Simulation summary

Al4PN3 (P-43m)
functional: MACE-MPA-0 (machine-learned potential)
lowest optical phonon at the zone centre (negative if imaginary): 215.6 cm⁻¹